{"formula": "barite-type BF₄K", "case": "(100) slab, slab thickness = 4.3 Å", "xc": "r²SCAN+rVV10", "E_vac − E_VBM [eV]": 9.33}
{"formula": "AcBr2I", "sg": "Cmcm", "case": "(001) surface, 9.5 Å film", "xc": "hybrid DFT (HSE06)", "E_vac − E_VBM [eV]": 7.37}
{"formula": "trigonal C₃Si₂Ti", "sg": "P3m1", "case": "(112̄0) slab, slab thickness = 7.8 Å", "xc": "r²SCAN+rVV10", "E_vac − E_VBM [eV]": 4.73}
{"formula": "tetragonal EuGeLi₂S₄", "sg": "I4̄2m", "case": "(100) slab, slab thickness = 16.2 Å", "xc": "HISS", "E_vac − E_VBM [eV]": 6.56}
{"formula": "SnGeSi", "sg": "Imma", "case": "(010) surface, 8.4 Å film, hydrogen-capped", "xc": "DFT (PBEsol)", "E_vac − E_VBM [eV]": 4.01}
{"formula": "KInSbH", "sg": "R3m", "case": "(11-20) surface, 9.1 Å film", "xc": "DFT (r2SCAN)", "E_vac − E_VBM [eV]": 4.14}
{"formula": "monoclinic Cs₂SnTe₄Zn₂", "sg": "C2/m", "case": "(010) slab, slab thickness = 9.0 Å", "xc": "DFT (r2SCAN)", "E_vac − E_VBM [eV]": 4.05}
{"formula": "rhombohedral Br₂CsI", "sg": "R3̄m", "case": "(112̄0) slab, slab thickness = 6.4 Å", "xc": "WC", "E_vac − E_VBM [eV]": 6.21}